First-principles data

We ran r2SCAN+rVV10 on K4MgBr6 [R-3c] and found that its volume is 32 Å³ per atom.